Heusler FeCo₂Ge, Pd_Fe, substitution level 1/8
functional: r2SCAN+rVV10
ΔE_sub: 1.1 eV